Simulation summary

compound; case; theory; remark; result
a-SiO2 slab with 4.1 surface OH per nm²; "H2O adsorbed on a full inhibitor layer of (dimethylamino)dimethyl(octyl)silane (bound by SiMe2(nOct)(NMe2) + H* → SiC10H23* + C2H7N; 2.8 per nm²), 1.45 nm² cell"; rev-vdW-DF2//r2SCAN+rVV10; "r2SCAN+rVV10 missed its lab check on layers' densities and losses; one patch of a glass that a learned potential made; the reference surface relaxed to a lower form; the slab has a lower form"; adsorption energy for molecular (undissociated) adsorption, negative if favourable -0.32 eV
pristine TiN(100); "reaction Ru(tmm)(CO)3 → Ru(tmm)(CO)2* + CO* (Ru(tmm)(CO)3 = tricarbonyl(trimethylenemethane)ruthenium) at a full inhibitor layer of CF3C2H4SH (bound by CF3C2H4SH → C3H4SF3* + ½ H2; 5.6 per nm²), less one molecule per cell,, 1.78 nm² cell, gas at 10 Pa"; transition-state theory on r2SCAN+rVV10; "not checked against measurements; a structure isn't fully relaxed; from a constrained structure, not a true saddle; its electronic state is in doubt; with estimated vibrations"; "Arrhenius activation energy for reaction from the adsorbed state (250 °C) 2.92 eV; log₁₀ of the Arrhenius prefactor for the surface reaction starting from the adsorbed state, in s⁻¹, at 250 °C 11.3; log10 of the rate constant from the adsorbed state in s⁻¹ at 250 °C -16.8"
molybdenum (110) surface with an ordered (2×1) oxygen adlayer in three-fold hollows at half-monolayer coverage; "reaction [C4H9S]* + Hf(NMe2)4 → NMe2* + [C4H9S]Hf(NMe2)3 (Hf(NMe2)4 = tetrakis(dimethylamido)hafnium) at a full inhibitor layer of butanethiol (bound by BuSH → C4H9S* + ½ H2; 5.0 per nm²), less one molecule per cell,, 1.82 nm² cell, gas at 10 Pa"; transition-state theory on optB88-vdW//r2SCAN+rVV10; "not checked against measurements; a higher saddle may lie on the way; an inhibitor lifts off the surface, over an unknown barrier; from a constrained structure, not a true saddle; the reference layer relaxed to a lower form; the separated products may be too high; with estimated vibrations"; "log10 of the net turnover frequency in s⁻¹ at 150 °C, neglecting competing reactions -35.8; log10 of the net turnover frequency in s⁻¹ at 250 °C, neglecting competing reactions -30.4; log10 of the net turnover frequency in s⁻¹ at 350 °C, neglecting competing reactions -26.7"
clean Cu(111); "reaction TiI4 → TiI3* + I* at a full inhibitor layer of butanethiol (bound by BuSH → C4H9S* + ½ H2; 6.1 per nm²), 1.48 nm² cell"; rev-vdW-DF2//r2SCAN+rVV10; "not checked against measurements; a surface atom is drawn up, over an unknown barrier; from a constrained structure, not a true saddle; its electronic state is in doubt"; "apparent activation energy relative to the separated reactants 2.41 eV; activation barrier from the adsorbed state 2.97 eV; inhibitor-induced shift in transition-state energy (inhibited minus uninhibited surface, each at its best site) 4.49 eV"
clean Ru(0001); "reaction Ru(acac)3 → Ru(acac)2* + acac* (Ru(acac)3 = tris(acetylacetonato)ruthenium) at a full inhibitor layer of (dimethylamino)trimethylsilane (bound by SiMe3(NMe2) → SiC5H14N* + ½ H2; 1.9 per nm²), less one molecule per cell,, 1.57 nm² cell, gas at 10 Pa"; transition-state theory on r2SCAN+rVV10; "not checked against measurements; with estimated vibrations"; "Arrhenius activation energy for reaction from the adsorbed state (250 °C) 0.54 eV; log₁₀ of the Arrhenius prefactor for the surface reaction starting from the adsorbed state, in s⁻¹, at 250 °C 13.1; log10 of the rate constant from the adsorbed state in s⁻¹ at 250 °C 7.9; log10 of the back-reaction rate constant in s⁻¹ at 250 °C -0.5; log10(r_fwd / s⁻¹) per site at 250 °C, reverse reaction neglected 2.8"
a-Al2O3 slab with 7.2 surface OH per nm²; "reaction [C7H5O2]* + MoCl5 → Cl* + [C7H5O2]MoCl4* at a full inhibitor layer of benzoic acid (bound by PhCOOH + OH* → C7H5O2* + H2O; 4.5 per nm²), less one molecule per cell,, 1.11 nm² cell"; HSE06-D3(BJ)//r2SCAN+rVV10; "not checked against measurements; from a constrained structure, not a true saddle; one patch of a glass that a learned potential made; the slab has a lower form"; "apparent activation energy relative to the separated reactants 1.49 eV; activation barrier from the adsorbed state 2.37 eV"
hydroxylated (-111) surface of monoclinic ZrO2, with 4.5 bridging OH groups per nm²; "reaction Zr(NMe2)4 → Zr(NMe2)3* + NMe2* (Zr(NMe2)4 = tetrakis(dimethylamido)zirconium) at a full inhibitor layer of butanethiol (bound by BuSH + OH* → C4H9S* + H2O; 3.0 per nm²), less one molecule per cell,, 1.33 nm² cell"; HSE06-D3(BJ)//r2SCAN+rVV10; "not checked against measurements; a lower path may exist; the top may be a constrained point on the way into the layer; the top of the way in, as none of the reaction's own was located"; "apparent activation energy relative to the separated reactants -1.11 eV; inhibitor-induced shift in transition-state energy (inhibited minus uninhibited surface, each at its best site) 0.84 eV"
TiN(111) with a monolayer of O occupying the next N sites and an H:O ratio of 1:3 in that layer, versus amorphous SiO2 with 4.1 OH per nm²; initial uptake of dicarbonyl(cyclopentadienyl)cobalt with no inhibitor, precursor at 10 Pa; transition-state theory on rev-vdW-DF2//r2SCAN+rVV10 (no better than guessing on published processes); "this method missed its lab check on sticking probabilities; first steps on ideal surfaces, not a film's selectivity; one patch of a glass that a learned potential made; the slab has a lower form; this approach missed its lab check on selectivity; uptake on SiO2 may be too low; uptake on oxidised TiN is rough"; "orders of magnitude in uptake-rate ratio, oxidized TiN over SiO2, at 150 °C 7.2; orders of magnitude in uptake-rate ratio, oxidized TiN over SiO2, at 250 °C 6.9; orders of magnitude in uptake-rate ratio, oxidized TiN over SiO2, at 350 °C 6.7"